DFT results

compound & system & functional & remark & result \\
\hline
methylated a-SiO2 slab modeling SiOCH, bearing 2.8 Si-CH3 groups and 1.4 OH groups per nm² & ethanol adsorbed, simulation cell cross-section 1.45 nm² & transition-state theory on optB88-vdW//r²SCAN+rVV10 & not checked against measurements; one patch of a glass that a learned potential made; the slab may have a lower form & Arrhenius activation energy of molecular desorption (250 °C) 0.75 eV; log10 of the rate constant of molecular desorption in s⁻¹ (150 °C) 7.6; log10 of the rate constant of molecular desorption in s⁻¹ (250 °C) 9.3; log10 of the rate constant of molecular desorption in s⁻¹ (350 °C) 10.4; log10 of the rate constant of molecular desorption in s⁻¹ (450 °C) 11.2 \\
a-Si3N4 with 4.3 NH2/nm² and 4.3 NH/nm² & HfCl4 adsorbed, simulation cell cross-section 1.16 nm² & transition-state theory on r²SCAN+rVV10 & not checked against measurements; one patch of a glass that a learned potential made; the slab has a lower form & Arrhenius activation energy of molecular desorption (250 °C) 1.96 eV; log10 of the prefactor of molecular desorption in s⁻¹ (250 °C) 17.7; log10 of the rate constant of molecular desorption in s⁻¹ (150 °C) -5.6; log10 of the rate constant of molecular desorption in s⁻¹ (250 °C) -1.1; log10 of the rate constant of molecular desorption in s⁻¹ (350 °C) 1.9; log10 of the rate constant of molecular desorption in s⁻¹ (450 °C) 4.0 \\
amorphous Al2O3 with 7.2 OH/nm² & MoO2Cl2 adsorbed on a full inhibitor layer of ethanol (bound by EtOH + OH* → C2H5O* + H2O; 5.4 per nm²), simulation cell cross-section 1.11 nm² & transition-state theory on ωB97M-V//r²SCAN+rVV10 & not checked against measurements; one patch of a glass that a learned potential made; the slab has a lower form; with estimated vibrations & Arrhenius activation energy of molecular desorption (400 °C) 0.98 eV; log10 of the rate constant of molecular desorption in s⁻¹ (250 °C) 8.8; log10 of the rate constant of molecular desorption in s⁻¹ (400 °C) 10.9; log10 of the rate constant of molecular desorption in s⁻¹ (550 °C) 12.2 \\
clean Ru(0001) & NH3 adsorbed, simulation cell cross-section 1.01 nm² & transition-state theory on r²SCAN+rVV10 & - & Arrhenius activation energy of molecular desorption (250 °C) 1.17 eV; log10 of the prefactor of molecular desorption in s⁻¹ (250 °C) 15.5; log10 of the rate constant of molecular desorption in s⁻¹ (150 °C) 1.5; log10 of the rate constant of molecular desorption in s⁻¹ (250 °C) 4.2; log10 of the rate constant of molecular desorption in s⁻¹ (350 °C) 6.0; log10 of the rate constant of molecular desorption in s⁻¹ (450 °C) 7.3 \\
bare Cu(111) & tricarbonyl(trimethylenemethane)ruthenium adsorbed on a full inhibitor layer of iodoethane (bound by EtI → C2H5* + I*; 2.7 per nm²), less one molecule per cell,, 1.48 nm² cell & transition-state theory on rev-vdW-DF2//r²SCAN+rVV10 & not checked against measurements; with estimated vibrations & Arrhenius activation energy of molecular desorption (250 °C) 0.51 eV; log10 of the rate constant of molecular desorption in s⁻¹ (150 °C) 11.5; log10 of the rate constant of molecular desorption in s⁻¹ (250 °C) 12.6 \\
TiN (100), bare & bis(cyclopentadienyl)ruthenium adsorbed on a full inhibitor layer of 3-hexyne (bound by hexyne → C6H9* + ½ H2; 2.8 per nm²), simulation cell cross-section 1.78 nm² & transition-state theory on rev-vdW-DF2//r²SCAN+rVV10 & not checked against measurements; its electronic state is in doubt; with estimated vibrations & Arrhenius activation energy of molecular desorption (250 °C) 0.44 eV; log10 of the rate constant of molecular desorption in s⁻¹ (150 °C) 11.0; log10 of the rate constant of molecular desorption in s⁻¹ (250 °C) 12.1; log10 of the rate constant of molecular desorption in s⁻¹ (350 °C) 12.7 \\
clean W(110) & tetrakis(dimethylamido)hafnium adsorbed on a full inhibitor layer of thiophene (bound by thiophene → C4H4S*; 2.7 per nm²), simulation cell cross-section 1.48 nm² & transition-state theory on rev-vdW-DF2//r²SCAN+rVV10 & not checked against measurements; with estimated vibrations & Arrhenius activation energy of molecular desorption (250 °C) 0.73 eV; log10 of the rate constant of molecular desorption in s⁻¹ (150 °C) 10.3; log10 of the rate constant of molecular desorption in s⁻¹ (250 °C) 12.0 \\
amorphous HfO2 with 6.7 OH/nm² & ethanol adsorbed, simulation cell cross-section 1.19 nm² & transition-state theory on rev-vdW-DF2//r²SCAN+rVV10 & not checked against measurements; one patch of a glass that a learned potential made & Arrhenius activation energy of molecular desorption (250 °C) 0.93 eV; log10 of the rate constant of molecular desorption in s⁻¹ (150 °C) 6.4; log10 of the rate constant of molecular desorption in s⁻¹ (250 °C) 8.5; log10 of the rate constant of molecular desorption in s⁻¹ (350 °C) 10.0; log10 of the rate constant of molecular desorption in s⁻¹ (450 °C) 11.0 \\
bare Mo(110) & benzenethiol adsorbed, 1.12 nm² cell & transition-state theory on r²SCAN+rVV10 & - & Arrhenius activation energy of molecular desorption (250 °C) 3.84 eV; log10 of the prefactor of molecular desorption in s⁻¹ (250 °C) 19.8; log10 of the rate constant of molecular desorption in s⁻¹ (150 °C) -26.0; log10 of the rate constant of molecular desorption in s⁻¹ (250 °C) -17.2; log10 of the rate constant of molecular desorption in s⁻¹ (350 °C) -11.3; log10 of the rate constant of molecular desorption in s⁻¹ (450 °C) -7.0 \\